Computed values

| Formula | Symmetry | Method | Result |
|---|---|---|---|
| rhombohedral CaNi₃ | R3̄m, rhombohedral | hybrid DFT (HSE06) | Fermi-surface average of vF 4.664 10⁵ m/s |
| monoclinic BaLaTeS | C2/m, monoclinic | DFT-PBEsol | B0 52 GPa |
| Sn6SiO8 | F-43m | DFT (r2SCAN) | electron effective mass m* 0.47 m₀ |
| Zn3Se2O | Cmc21 | DFT (r2SCAN) | ρ 5.593 g/cc; mean distance to the closest neighbouring atom 2.145 Å; a 11.35 Å; length of lattice vector b 6.374 Å; c 6.078 Å; mean O–neighbor distance (4 nearest neighbors) 2.000 Å |